DFT results

RPBE on rescaled r²SCAN geometries run on cubic Ir (Fm-3m, No. 225), chlorine-oxygen complex with each atom occupying its own iridium vacancy in an off-centre position, 108-site supercell, r = 2.48 Å, lattice-site spacing 2.72 Å, no neighbours of the host in common, Cl with 3 Ir neighbours, O with 3 Ir neighbours (remark: the same calculation in r2SCAN missed its lab check on indium's pairs in Cu and Ag; may include binding to the vacancies beside the guests; the interaction reaches far, so further shells and periodic images may matter) finished: Eb (positive if bound) = 1.356 eV
r²SCAN+rVV10 run on one Pb atom on free-standing monolayer 1H-MoS2 with three empty S columns about one ring (remark: this method missed its lab check) finished: adsorption energy at the most stable site, relative to the isolated atom (positive = bound) = 4.46 eV, transition-state energy for penetration relative to the free atom = -1.73 eV, ΔE at the most stable site vs. bulk Pb = -1.36 eV, transition-state energy for passing through the sheet, relative to bulk Pb = 1.37 eV, ΔE_min (ref. adatom on pristine sheet) = -3.35 eV, saddle-point energy for permeation through the sheet, relative to an adatom on the pristine sheet = -0.61 eV
rev-vdW-DF2 on r²SCAN+rVV10 geometries run on one Zr atom on suspended single-layer 1H-MoTe2 with one O substituting for Te on the upper side (remark: the same calculation in r2SCAN+rVV10 missed its lab check; at its deepest site the atom has taken the place of one Mo, which it pushed off) finished: adsorption energy at the most stable site, relative to the isolated atom (positive = bound) = 6.45 eV, ΔE_min (ref. adatom on pristine sheet) = -4.06 eV
RPBE on rescaled r²SCAN geometries run on Al (Fm-3m), Cu-O pair (Cu on Al's site and interstitial O), 108-site supercell (remark: not checked against measurements; may not be converged with the k-mesh) finished: binding energy (most stable structure identified, positive for attraction and negative for repulsion) = 0.012 eV
r²SCAN+rVV10 run on defect-free freestanding 1H-MoS2 monolayer with one F atom on it (remark: barely checked against measurements) finished: adsorption energy at the most favorable site (isolated-atom reference, positive if exothermic) = 1.38 eV, ΔE relative to ½ F2, deepest site = -0.54 eV
HSE06+rVV10 on r²SCAN+rVV10 geometries run on one Mn atom on free-standing pristine graphene, at 2% biaxial tension (remark: the same calculation in r2SCAN+rVV10 missed its lab check; may not be converged) finished: adsorption energy at the most stable site, relative to the isolated atom (positive = bound) = 0.21 eV, transition-state energy for penetration relative to the free atom = 8.10 eV
RPBE on r²SCAN+rVV10 geometries run on one Al atom on a free-standing 1H-MoS2 monolayer with an S tetravacancy, two adjacent sites vacant in both the top and bottom faces (remark: the same calculation in r2SCAN+rVV10 missed its lab check; at its deepest site the atom has taken the place of one Mo, which it pushed off) finished: adsorption energy at the most stable site, relative to the isolated atom (positive = bound) = 2.42 eV, ΔE_min (ref. adatom on pristine sheet) = -1.43 eV
RPBE-D3(0) on r²SCAN+rVV10 geometries run on one O atom on free-standing monolayer h-BN with a four-atom hole (one N and its three neighbours) (remark: barely checked against measurements) finished: adsorption energy at the most favorable site (isolated-atom reference, positive if exothermic) = 4.55 eV
r²SCAN run on cubic AlNi (Pm-3m, No. 221), Ru_Ni–O_Ni pair (with O off-center), CsCl-type structure, 108-site supercell, pair separation 3.25 Å, lattice-site separation 2.86 Å, 2 shared host neighbors, O coordinated by 4 Al and 1 Ni (remark: not checked against measurements; may include binding to the vacancy beside O) finished: Eb (positive if bound) = -0.062 eV
RPBE on r²SCAN+rVV10 geometries run on one Sr atom on a free-standing trigonal-prismatic (1H) MoSe2 monolayer lacking one Se atom in the upper face and the Se atom directly beneath it (remark: the same calculation in r2SCAN+rVV10 missed its lab check) finished: adsorption energy at the most stable site, relative to the isolated atom (positive = bound) = 2.53 eV, transition-state energy for penetration relative to the free atom = 2.14 eV, ΔE_min (ref. adatom on pristine sheet) = -2.12 eV, saddle-point energy for permeation through the sheet, relative to an adatom on the pristine sheet = 2.55 eV
HSE06+rVV10 on r²SCAN+rVV10 geometries run on single Sr adatom on a free-standing pristine 1T-SnS2 monolayer (remark: the same calculation in r2SCAN+rVV10 missed its lab check; may not be converged; at its deepest site an atom of Sn is displaced; a lower state that displaces an atom of the sheet isn't counted) finished: adsorption energy at the most stable site, relative to the isolated atom (positive = bound) = 3.75 eV
r²SCAN run on Cu (Fm-3m), Mn-Ti pair (Mn on Cu's site and Ti on Cu's site), 108-site supercell, 2.67 Å apart, on lattice sites 2.53 Å apart, sharing 4 host neighbours, antiparallel moments (remark: this method missed its lab check on indium's pairs in Cu and Ag) finished: Eb (positive if bound) = -0.090 eV
PBEsol on rescaled r²SCAN geometries run on Mo (Im-3m), Ru-C pair (Ru on Mo's site and interstitial C), 108-site supercell, 1.92 Å apart, sharing no host neighbours, C beside 5 Mo (remark: not checked against measurements) finished: Eb (positive if bound) = 0.477 eV
rev-vdW-DF2 on r²SCAN+rVV10 geometries run on one O atom on free-standing graphene with a four-atom hole (one C and its three neighbours) (remark: barely checked against measurements; a lower site may be missing) finished: adsorption energy at the most favorable site (isolated-atom reference, positive if exothermic) = 7.39 eV, ΔE relative to ½ O2, deepest site = -4.32 eV, ΔE_trap at the deepest site (relative to a pristine-sheet adatom, negative if trapped) = -5.21 eV
r²SCAN+rVV10 run on single Nb atom on S-deficient freestanding monolayer 1T-SnS2, with a closest pair of S atoms removed from the top and bottom surfaces (remark: this method missed its lab check; a lower state that displaces an atom of the sheet isn't counted) finished: adsorption energy at the most stable site, relative to the isolated atom (positive = bound) = 6.78 eV, ΔE at the most stable site vs. bulk Nb = -0.01 eV, ΔE_min (ref. adatom on pristine sheet) = -1.35 eV
HSE06+rVV10 on r²SCAN+rVV10 geometries run on 1T-ZrS2 monolayer, free-standing, with one top-side S point vacancy and one Cs atom (remark: the same calculation in r2SCAN+rVV10 missed its lab check; a site away from the opening is lower) finished: adsorption energy at the most stable site, relative to the isolated atom (positive = bound) = 2.88 eV, ΔE_min (ref. adatom on pristine sheet) = 0.19 eV
rev-vdW-DF2 on r²SCAN+rVV10 geometries run on single Nb atom on S-deficient freestanding monolayer 1T-HfS2, with a closest pair of S atoms removed from the top and bottom surfaces (remark: the same calculation in r2SCAN+rVV10 missed its lab check) finished: adsorption energy at the most stable site, relative to the isolated atom (positive = bound) = 5.73 eV, transition-state energy for penetration relative to the free atom = -3.98 eV, ΔE_min (ref. adatom on pristine sheet) = -0.47 eV, saddle-point energy for permeation through the sheet, relative to an adatom on the pristine sheet = 1.29 eV
RPBE on rescaled r²SCAN geometries run on hexagonal Ru (P63/mmc, No. 194), defect pair formed by two off-centre Cl-on-Ru substitutionals, 96 atoms in the defect-free supercell (remark: the same calculation in r2SCAN missed its lab check on indium's pairs in Cu and Ag; may include binding to the vacancy beside Cl; the two sharing one site, which wasn't tried, may be lower) finished: binding energy (most stable structure identified, positive for attraction and negative for repulsion) = 1.067 eV
PBEsol on rescaled r²SCAN geometries run on Al2 Cu1 (I4/mcm, No. 140), Cl-O complex (off-center substitutional Cl at the Al site, interstitial O), θ phase, supercell of 96 sites, pair separation 2.93 Å, 2 common host neighbours, Cl coordinated by 3 Al + 2 Cu, O coordinated by 4 Al (remark: not checked against measurements; the lone Cl has another site of nearly the same energy; may include binding to the vacancy beside Cl) finished: Eb (positive if bound) = 0.388 eV
r²SCAN+rVV10 run on one Bi atom on suspended single-layer 1H-WS2 with one O substituting for S on the upper side (remark: this method missed its lab check) finished: adsorption energy at the most stable site, relative to the isolated atom (positive = bound) = 0.39 eV, transition-state energy for penetration relative to the free atom = 8.50 eV, ΔE at the most stable site vs. bulk Bi = 2.15 eV, transition-state energy for passing through the sheet, relative to bulk Bi = 11.05 eV, ΔE_min (ref. adatom on pristine sheet) = -0.12 eV, saddle-point energy for permeation through the sheet, relative to an adatom on the pristine sheet = 8.78 eV
RPBE on r²SCAN+rVV10 geometries run on single Li atom on suspended pristine single-layer 1H-WSe2, 6% biaxial tension applied (remark: the same calculation in r2SCAN+rVV10 missed its lab check) finished: adsorption energy at the most stable site, relative to the isolated atom (positive = bound) = 1.55 eV, transition-state energy for penetration relative to the free atom = 0.70 eV
HSE06+rVV10 on r²SCAN+rVV10 geometries run on one Sr atom on a free-standing trigonal-prismatic (1H) MoTe2 monolayer missing one Te atom from its upper face (remark: the same calculation in r2SCAN+rVV10 missed its lab check) finished: adsorption energy at the most stable site, relative to the isolated atom (positive = bound) = 4.29 eV, transition-state energy for penetration relative to the free atom = 0.18 eV, ΔE_min (ref. adatom on pristine sheet) = -2.80 eV, saddle-point energy for permeation through the sheet, relative to an adatom on the pristine sheet = 1.67 eV
HSE06-D3(BJ) on r²SCAN+rVV10 geometries run on one C atom on free-standing monolayer h-BN with a four-atom hole (one N and its three neighbours) (remark: barely checked against measurements) finished: adsorption energy at the most favorable site (isolated-atom reference, positive if exothermic) = 10.27 eV, ΔE_trap at the deepest site (relative to a pristine-sheet adatom, negative if trapped) = -9.26 eV
HSE06+rVV10 on r²SCAN+rVV10 geometries run on lone Cr atom on unsupported monolayer 1H-MoS2 with one S vacancy on the upper face, under 2% in-plane biaxial tension (remark: the same calculation in r2SCAN+rVV10 missed its lab check) finished: adsorption energy at the most stable site, relative to the isolated atom (positive = bound) = 3.17 eV, ΔE_min (ref. adatom on pristine sheet) = -1.68 eV